Relaxed structures from a DFT study of the reaction MoCp(CO)2(NO)* → MoCp(CO)2* + NO* on Mo(321) precovered with 6.6 CO per nm²

They can include metastable forms and reference structures, such as a clean host or a free molecule. Learned potentials proposed many of the starting structures, and made any amorphous part.

A slab (C11Mo99O11), relaxed in rev-vdW-DF2 with the first 45 atoms held:
121
Lattice="13.6343 0 0 -5.9991 12.2436 0 0 0 25" pbc="T T F"
Mo 0 0 6
Mo 2.363 1.36 6
Mo 4.727 2.721 6
Mo 7.09 4.081 6
Mo 9.453 5.442 6
Mo -1.818 6.802 6
Mo 0.545 8.162 6
Mo 2.909 9.523 6
Mo 5.272 10.883 6
Mo 9.271 0.291 6.841
Mo 11.635 1.652 6.841
Mo 0.364 3.012 6.841
Mo 2.727 4.373 6.841
Mo 5.09 5.733 6.841
Mo 7.453 7.093 6.841
Mo -3.818 8.454 6.841
Mo -1.454 9.814 6.841
Mo 0.909 11.175 6.841
Mo 4.908 0.583 7.683
Mo 7.272 1.943 7.683
Mo 9.635 3.304 7.683
Mo -1.636 4.664 7.683
Mo 0.727 6.025 7.683
Mo 3.09 7.385 7.683
Mo 5.454 8.745 7.683
Mo 7.817 10.106 7.683
Mo -3.454 11.466 7.683
Mo 0.545 0.875 8.525
Mo 2.909 2.235 8.525
Mo 5.272 3.595 8.525
Mo 7.635 4.956 8.525
Mo 9.998 6.316 8.525
Mo -1.272 7.677 8.525
Mo 1.091 9.037 8.525
Mo 3.454 10.397 8.525
Mo 5.817 11.758 8.525
Mo 9.817 1.166 9.366
Mo 12.18 2.526 9.366
Mo 0.909 3.887 9.366
Mo 3.272 5.247 9.366
Mo 5.636 6.608 9.366
Mo 7.999 7.968 9.366
Mo -3.272 9.328 9.366
Mo -0.909 10.689 9.366
Mo 1.454 12.049 9.366
Mo 3.093 0.114 10.213
Mo 5.456 1.456 10.181
Mo 7.822 2.815 10.216
Mo 10.19 4.191 10.191
Mo -1.074 5.559 10.199
Mo 1.291 6.912 10.189
Mo 3.655 8.257 10.192
Mo 6.003 9.629 10.207
Mo -5.264 10.983 10.203
Mo 1.112 1.765 10.999
Mo 5.846 4.488 11.02
Mo 8.178 5.841 11.029
Mo 4.008 11.287 11.038
Mo 12.379 0.407 11.073
Mo 3.478 3.139 11.079
Mo -3.082 7.243 11.081
Mo -0.706 8.597 11.054
Mo 1.651 9.94 11.062
Mo 8.029 0.721 11.905
Mo 10.375 2.059 11.905
Mo -0.89 3.386 11.924
Mo 1.471 4.78 11.896
Mo 6.231 7.498 11.922
Mo 8.561 8.902 11.883
Mo -2.693 10.266 11.923
Mo -0.321 11.617 11.914
Mo 3.855 6.106 11.959
Mo 5.985 2.345 12.73
Mo 10.788 5.071 12.652
Mo -0.472 6.389 12.711
Mo 1.886 7.779 12.66
Mo 4.268 9.134 12.738
Mo -4.726 11.922 12.747
Mo 3.633 0.989 12.752
Mo 8.431 3.71 12.751
Mo 6.619 10.52 12.761
Mo 12.96 1.28 13.477
Mo 3.986 3.965 13.502
Mo -2.569 8 13.531
Mo 1.623 2.664 13.551
Mo 2.241 10.816 13.647
Mo 4.594 12.222 13.55
Mo 6.321 5.261 13.698
Mo 8.75 6.667 13.657
Mo -0.208 9.388 13.659
Mo 6.074 0.18 14.241
Mo 6.717 8.256 14.273
Mo -4.575 9.7 14.255
Mo -2.291 11.102 14.258
Mo 8.313 1.616 14.437
Mo 10.822 2.945 14.454
C 6.783 3.355 14.493
Mo -0.64 4.294 14.499
C 9.429 4.875 14.482
Mo 1.943 5.667 14.455
C -1.744 6.333 14.525
Mo 4.091 6.993 14.541
C 0.807 7.774 14.53
C 3.306 9.189 14.606
C 10.366 0.822 15.286
C 1.395 3.547 15.271
C 6.06 6.312 15.309
C 8.995 7.738 15.365
C -1.102 9.334 15.464
C 1.581 11.015 15.535
O 7.162 2.865 15.632
O 9.755 4.361 15.594
O 0.998 7.179 15.618
O -1.6 5.797 15.654
O 3.32 8.603 15.712
O 9.947 1.669 16.129
O 1.003 4.436 16.1
O 5.727 7.221 16.128
O 9.162 8.386 16.378
O -1.447 9.246 16.583
O 1.311 11.1 16.674
